formula; space group; method; remark; result
Cs2O8IBr; I-4m2; r2SCAN; doubtful; hole effective mass (harmonic mean over directions) 5.219 m₀
Sr2La2NaLiS2Se4; Amm2; r2SCAN+SOC; -; hole effective mass (harmonic mean over directions) 0.871 m₀
ordered MgS0.6Te0.4; I-4m2; MVS; -; hole effective mass (harmonic mean over directions) 0.756 m₀
CsSrInI6; P312; vdW-DF3-opt2; doubtful: it relaxed to a cell whose proportions differ from the given one's by over 8%; hole effective mass (harmonic mean over directions) 5.084 m₀
CaGeSeO6; P312; HSE06; doubtful; hole effective mass (harmonic mean over directions) 5.155 m₀
SrCa2TeSe2; Cm; PBEsol; doubtful: it relaxed to a cell whose proportions differ from the given one's by over 8%; "hole effective mass (harmonic mean over directions) 0.369 m₀; G_VRH 28.84 GPa; Hill-averaged Young's modulus 71.31 GPa; maximum phonon frequency at Γ (simulation cell) 244.4 cm-1; mixing energy relative to SrCa2Te3 and SrCa2Se3 in the P-3m1 structure 22.73 meV per atom; Hill-averaged Poisson ratio 0.236"
ZnSe2C2O6F6; R-3; r2SCAN+D3(BJ); -; "hole effective mass (harmonic mean over directions) 2.641 m₀; maximum phonon frequency at Γ (simulation cell) 1180 cm-1"
Hg2Mg2Se3Te; P-4m2; TASK; -; hole effective mass (harmonic mean over directions) 0.384 m₀